crystal; symmetry; system; method; remark; result
Cs2LaBiTe4; P2/m; -; WC; -; volume per atom 40.8 Å³ per atom
Ca₂AlTaO₆; Fm3̄m, #225; -; DFT-LDA; -; volume per atom 11.0 Å³ per atom
Ag3Al2GaSe6; C2; -; r²SCAN; -; formation energy -0.64 eV/atom
ZrHfRu2; Fm-3m; -; r²SCAN; -; formation energy -0.80 eV/atom
GaAl3N4; P3m1; +1.5% uniaxial strain along [0001], other dimensions held; r²SCAN; -; "strain energy 2.827 meV/atom; uniaxial tensile stress (negative in compression) 5.871 GPa"
AlNbO4; P2/c; -2% biaxial strain in the (100) plane; evGW0@r2SCAN; -; computed energy gap 5.36 eV
Sr₂H₄SeS₃; Cm, #8; -3% [001] uniaxial strain, lateral dimensions fixed; r2SCAN+D3(BJ); -; "mean nearest-neighbor separation 1.690 angstrom; minimum first-shell distance around S 1.341 angstrom; maximum distance from S to its first-shell neighbors 1.342 angstrom"
Sc₄La₃BiO₁₂; P1, #1; ε_biax = -2% in the (001) plane; CAM-B3LYP; -; computed smallest valence-to-conduction band gap at the same k-point 7.598 eV
Tl₃InH₄S₄; P1, #1; -; rVV10; -; average distance from Tl to its 4 nearest neighbors 2.737 angstrom
Na₂HgTe₂; P2₁/m, #11; lattice parameters set to In₂HgTe₂ values; HSE; -; computed energy gap 0.00 eV
NbIrAgAl; F4̄3m, #216; -; HISS; doubtful; computed energy gap 0.66 eV
MoN₂F₄; P1̄, #2; -0.8% uniaxial deformation along [100]; r2SCAN+rVV10; -; "largest local magnetic moment (spin contribution) 1.198 Bohr magnetons; strain energy 0.396 meV/atom; uniaxial tensile stress (negative in compression) -1.025 GPa"